* La2NiIr2 in Immm: r2SCAN meta-GGA imaginary part of the interband dielectric function at 0.5 eV 62, imaginary part of the interband dielectric function at 0.75 eV 46, imaginary part of the interband dielectric function at 1 eV 31, imaginary part of the interband dielectric function at 1.25 eV 27, imaginary part of the interband dielectric function at 1.5 eV 28, imaginary part of the interband dielectric function at 2 eV 26
* Ti4InSnN2 in P-6m2: r2SCAN meta-GGA imaginary part of the interband dielectric function at 3 eV 12, imaginary part of the interband dielectric function at 5 eV 12
* Ba3Zn4Al2 in C2/m: r2SCAN meta-GGA imaginary part of the interband dielectric function at 3 eV 12, imaginary part of the interband dielectric function at 5 eV 4.5
* HfZr5Ru6 in Immm: r2SCAN meta-GGA imaginary part of the interband dielectric function at 3 eV 19, imaginary part of the interband dielectric function at 5 eV 14
* Sc6ZnBi2 in P-62m: r2SCAN meta-GGA imaginary part of the interband dielectric function at 3 eV 11, imaginary part of the interband dielectric function at 5 eV 7.7
* BaNiSi3 in I4mm: r2SCAN meta-GGA imaginary part of the interband dielectric function at 0.5 eV 59, imaginary part of the interband dielectric function at 0.75 eV 37, imaginary part of the interband dielectric function at 1 eV 35, imaginary part of the interband dielectric function at 1.25 eV 20, imaginary part of the interband dielectric function at 1.5 eV 14, imaginary part of the interband dielectric function at 2 eV 15
* NbRhPt2 in P4/mmm: r2SCAN meta-GGA imaginary part of the interband dielectric function at 3 eV 41, imaginary part of the interband dielectric function at 5 eV 8.4
* La6RhZn5 in Immm: r2SCAN meta-GGA imaginary part of the interband dielectric function at 3 eV 9.8, imaginary part of the interband dielectric function at 5 eV 7.4
* AgAu4Sn in C2/m: r2SCAN meta-GGA imaginary part of the interband dielectric function at 3 eV 6.8, imaginary part of the interband dielectric function at 5 eV 5.1
* Ta2Zn3Al3 in Pmmm: r2SCAN meta-GGA imaginary part of the interband dielectric function at 0.5 eV 22, imaginary part of the interband dielectric function at 0.75 eV 20, imaginary part of the interband dielectric function at 1 eV 19, imaginary part of the interband dielectric function at 1.25 eV 18, imaginary part of the interband dielectric function at 1.5 eV 16, imaginary part of the interband dielectric function at 2 eV 16
* Sc2RhIr in P4/mmm: r2SCAN meta-GGA imaginary part of the interband dielectric function at 3 eV 6.2, imaginary part of the interband dielectric function at 5 eV 18
* LaYRhZn in F-43m: r2SCAN meta-GGA imaginary part of the interband dielectric function at 0.5 eV 98, imaginary part of the interband dielectric function at 0.75 eV 52, imaginary part of the interband dielectric function at 1 eV 23, imaginary part of the interband dielectric function at 1.25 eV 15, imaginary part of the interband dielectric function at 1.5 eV 11, imaginary part of the interband dielectric function at 2 eV 8.5
* La4SbNSe2 in Cmcm: r²SCAN+rVV10 imaginary part of the interband dielectric function at 3 eV 7.1, imaginary part of the interband dielectric function at 5 eV 6.3
* Sr3Mg2Cu4 in C2/m: r2SCAN meta-GGA imaginary part of the interband dielectric function at 3 eV 3.9, imaginary part of the interband dielectric function at 5 eV 2.7
* Sr2MgPd4Ga3 in P-4m2: r2SCAN meta-GGA imaginary part of the interband dielectric function at 3 eV 5.7, imaginary part of the interband dielectric function at 5 eV 4.7
* Ca2Pd4InGe3 in P-4m2: r2SCAN meta-GGA imaginary part of the interband dielectric function at 3 eV 4.5, imaginary part of the interband dielectric function at 5 eV 6.4
* Hf6In2N in Fm-3m: r2SCAN meta-GGA imaginary part of the interband dielectric function at 3 eV 15, imaginary part of the interband dielectric function at 5 eV 9.1
* ZrVIr in Imma: r2SCAN meta-GGA imaginary part of the interband dielectric function at 0.5 eV 60, imaginary part of the interband dielectric function at 0.75 eV 45, imaginary part of the interband dielectric function at 1 eV 37, imaginary part of the interband dielectric function at 1.25 eV 35, imaginary part of the interband dielectric function at 1.5 eV 36, imaginary part of the interband dielectric function at 2 eV 30
* MoMn2GaN in P4/mmm: r2SCAN meta-GGA imaginary part of the interband dielectric function at 0.5 eV 60, imaginary part of the interband dielectric function at 0.75 eV 43, imaginary part of the interband dielectric function at 1 eV 29, imaginary part of the interband dielectric function at 1.25 eV 25, imaginary part of the interband dielectric function at 1.5 eV 27, imaginary part of the interband dielectric function at 2 eV 24
* Zr2AsP in P63/mmc: r2SCAN meta-GGA imaginary part of the interband dielectric function at 0.5 eV 50, imaginary part of the interband dielectric function at 0.75 eV 40, imaginary part of the interband dielectric function at 1 eV 34, imaginary part of the interband dielectric function at 1.25 eV 28, imaginary part of the interband dielectric function at 1.5 eV 22, imaginary part of the interband dielectric function at 2 eV 18
* Sc2InIrO8 in Cmmm: r2SCAN meta-GGA imaginary part of the interband dielectric function at 3 eV 2.2, imaginary part of the interband dielectric function at 5 eV 1.1
* Pd8As2P in C2/m: r2SCAN meta-GGA imaginary part of the interband dielectric function at 0.5 eV 54, imaginary part of the interband dielectric function at 0.75 eV 39, imaginary part of the interband dielectric function at 1 eV 34, imaginary part of the interband dielectric function at 1.25 eV 28, imaginary part of the interband dielectric function at 1.5 eV 25, imaginary part of the interband dielectric function at 2 eV 19
* Rh2IrIn3 in Cmmm: r2SCAN meta-GGA imaginary part of the interband dielectric function at 0.5 eV 31, imaginary part of the interband dielectric function at 0.75 eV 26, imaginary part of the interband dielectric function at 1 eV 22, imaginary part of the interband dielectric function at 1.25 eV 19, imaginary part of the interband dielectric function at 1.5 eV 17, imaginary part of the interband dielectric function at 2 eV 16
* Nb2VFe in P4/mmm: r2SCAN meta-GGA imaginary part of the interband dielectric function at 0.5 eV 64, imaginary part of the interband dielectric function at 0.75 eV 53, imaginary part of the interband dielectric function at 1 eV 43, imaginary part of the interband dielectric function at 1.25 eV 39, imaginary part of the interband dielectric function at 1.5 eV 33, imaginary part of the interband dielectric function at 2 eV 27